Calculated properties

## NEt3 adsorbed on Co(0001), with a full layer of H in fcc hollows, coverage 1.19 per nm², intact
r2SCAN+rVV10 results
shortest nonbonded distance from adsorbate H to surface Co: 2.88 Å
largest change in C-H bond length on adsorption: -0.012 Å